α-cristobalite SiO2(101) with an F coverage of 4.9 nm⁻², etch step (*O)3SiF + CF3(g) → (*O)2SiF• + *OCF3 (CF3• breaking the Si-O back bond, from the O side), periodic surface cell, 1.63 nm² in area; RPBE//r2SCAN+rVV10 (remark: not checked against measurements); adsorption energy before reaction (negative if bound) 0.17 eV; energy of reaction at the most stable site found, referenced to the separated reactants 2.22 eV
CuAu-type InGaAs2, Pt incorporated on the Ga sublattice, total magnetization (μB): 1 for q = 0, 0 for q = -1; r2SCAN (remark: one charge would lose its carrier to a band; such energies were too low in their lab check); vertical emission energy for radiative hole capture at charge state -1 0.27 eV
3C-SiC, Ba incorporated on the Si sublattice, defect charge +2, spin moment 4 μ_B, concentration 1·10²⁰ cm⁻³, neglecting scattering by free electrons and holes; HSE06 (partly with r2SCAN force constants) + T-matrix and Boltzmann transport (remark: the same calculation in r2SCAN missed its lab check on dopants that give free carriers; the defect's scattering is probably a little low; leaves out scattering by the defect's spin or reorientation); average phonon-defect relaxation rate 1/τ at 2 THz, force-constant change only 0.79 ns⁻¹; average phonon-defect relaxation rate 1/τ at 3 THz, force-constant change only 5.3 ns⁻¹; average phonon-defect relaxation rate 1/τ at 4 THz, force-constant change only 29 ns⁻¹; average phonon-defect relaxation rate 1/τ at 6 THz, force-constant change only 350 ns⁻¹; average phonon-defect relaxation rate 1/τ at 8 THz, force-constant change only 150 ns⁻¹; average phonon-defect relaxation rate 1/τ at 12 THz, force-constant change only 84 ns⁻¹
thermal ALD of Ru on Ru(0001) from Ru(CH2CHCHCH2)(CO)3, then O2, then CH3OH, doses: 10 Pa for 2 s then 100 Pa for 10 s then 100 Pa for 10 s, with 5 s purges; a mean-field microkinetic model on r2SCAN+rVV10//rev-vdW-DF2 (worse than guessing on published processes) (remark: this model missed its lab check; the precursor already loosens a ligand as it lands; the model has no sink for the precursor's carbon, so any that stays limits growth; self-limited growth); net Ru growth per cycle at 100 °C 0.43 atoms/nm²; net Ru growth per cycle at 200 °C 3.7 atoms/nm²; net Ru growth per cycle at 300 °C 3.9 atoms/nm²; net Ru growth per cycle at 400 °C 2.5 atoms/nm²
gas-phase dissociative electron attachment e⁻ + IrCp(CO)(PH3) → IrCp(PH3)⁻ + CO; PBE0-D3(BJ)//ωB97X-D3(BJ) (remark: not checked against measurements); E_th (thermochemical, 0 K) 2.35 eV
one In atom on free-standing graphene with a single C vacancy, at 6% biaxial tension; r2SCAN+rVV10 (remark: not checked against measurements); through-sheet diffusion barrier from where the atom lands 0.38 eV
O-site N dopant in a-Ga2O3, on a threefold-coordinated O site with Ga neighbors at 1.86, 1.89 and 1.96 Å in the pristine host; HSE06 (relaxed in HSE06) (remark: a learned potential made the glass; not checked against measurements, and a related check on crystals missed; one site in one model); (+1/0) CTL below the CBM 1.97 eV; (0/-1) CTL below the CBM 1.62 eV; (+1/-1) CTL above the VBM 1.81 eV; (+1/0) CTL above the VBM 1.64 eV; (0/-1) CTL above the VBM 1.99 eV
amorphous InGaZnO4 (cooled at 270 K/ps), O atom (bonded to 2 In and 1 Ga; 3.90 Å from the defect) at interstitial H (charge -1; as a hydroxyl; nearest metals Zn at 2.2 Å, Zn at 2.3 Å, In at 2.5 Å, In at 2.6 Å and In at 2.7 Å); LAK on r2SCAN geometries (remark: such values missed their lab check; a learned potential made the glass; metals trap two of the electrons, and in HSE06 such forms are almost never as stable as charge +1; includes a lasting rearrangement of the glass); ¹⁷O QCC (C_Q) 4.93 MHz
a 4-atom Pt cluster on bare β-Si3N4(0001), unreacted with the surface; r2SCAN+rVV10 (remark: this method missed its lab check; the surface is metastable, as it has a lower form); energy of the heaped or upright form less the flat-lying form 0.59 eV
W_5 on NH-terminated TiN(111), NH filling every site of the next N layer, lowest-energy structure found, unreacted with the surface; PBEsol (remark: the same calculation in r2SCAN+rVV10 missed its lab check; a larger cell may hold a lower, longer shape; rests on an intact structure that is metastable against reacting with the surface; an idealized termination); E_(N−1) + E_1 − E_N (adsorbed clusters and isolated adatom) -0.06 eV
wurtzite Al0.67Sc0.33N with Zn on 4.17% of the cation sites and Hf on 4.17% of the cation sites, stress-free, one quasi-random Al28Sc16Hf2Zn2N48 cell; HSE06 (remark: this method missed its lab check); calculated band gap E_g (counting any defect levels) 4.07 eV
β-ZrF4(100), reaction Zr* + PMe3(g) → Zr(PMe3)* at a top Zr atom (originally bonded to 6 F), 1.54 nm² cell; RPBE//r2SCAN+rVV10 (remark: not checked against measurements); reaction energy of ligand uptake -0.58 eV
InCl3 adsorbed on bare NiSi(010), in the setting Pnma, whose b is the shortest axis, coverage 0.89 per nm², reacted: split into In (on Ni) and 3 × Cl (on Si), 3 In-Cl bonds opened; r2SCAN+rVV10 (remark: not checked against measurements; the thin slab distorts; counts from the monomer, though the vapour can be largely dimers; the surface is metastable, as it has a lower form; other products may be lower); energy of reactive adsorption from the gas phase, negative for exothermic adsorption -4.04 eV
arsenic incorporated at one Si lattice site 3.2 Å beneath the Mo3Si(110) surface (Si-terminated); RPBE on rescaled rev-vdW-DF2 geometries (remark: the same calculation in rev-vdW-DF2 missed its lab check on pure metals); ΔE_sub (As from AsH3(g) − 3/2 H2(g), Si to Si(s)) 0.80 eV
ScSi (space group Cmcm), Sc antisite on the Si site; r2SCAN; relaxation volume V_rel calculated with a supercell of 96 lattice sites 13.0 Å³; net atomic charge of antisite Sc from Bader analysis 0.32 e
aqueous conversion of [Ce(NH2OH)(H2O)7]³⁺ (dodecahedral, doublet, ligand bound by 1 O on N, protonated at amine N) to [Ce(NH2OH)(H2O)8]³⁺ (capped square antiprismatic, doublet, ligand bound by 1 O on N, protonated at amine N), balanced by liquid water; ligand, in any protonation state: hydroxylamine; PBE0-D3(BJ)/SMD//B3LYP-D4 with no outer waters (remark: not checked against measurements); ΔG° at 25 °C 2.4 kJ mol⁻¹